Computed values

* α-cristobalite SiO2(101) surface with 4.9 single silanol groups per nm², gain peak (mostly the O-H stretch of weakly hydrogen-bonded OH bonded to Si) in the infrared difference spectrum (after less before, reacting groups only, field normal to the surface, 20 cm-1 line width) of the step O-H* + SiMe3(NMe2) → O-SiMe3* + HNMe2, cell area 1.6 nm²: r²SCAN+rVV10 (remark: such values missed their lab check in r2SCAN+rVV10; the product may have lower forms) harmonic normal-mode frequency 3772 1/cm